Computed values

La₁₅Pt₄₄B₁₆ in P4/mmm, #123 was studied in r²SCAN, where its formation energy equals -0.93 eV/atom.
Within GGA-PBEsol, TiCd₂ in P3̄m1, #164 is found to have a formation energy of 0.06 eV/atom.
GaSiAsSe in R3m was studied in r²SCAN, where its formation energy equals -0.39 eV/atom.
Mg₁₄W₁₄N₂₈H in P6̄, #174 was studied in r²SCAN, where its formation energy equals -1.00 eV/atom.
K2CuH3 in P21/c was studied in r²SCAN, where its formation energy equals -0.19 eV/atom.
Within HSE, Ca2LaTaO6 in Pc is found to have a formation energy of -3.26 eV/atom.
Within r²SCAN, BeAl₂SiO₆ in Pmna, #53 is found to have a formation energy of -3.12 eV/atom.
Within r²SCAN, Cu₃VSe₄ in P4̄3m, #215 is found to have a formation energy of -0.58 eV/atom.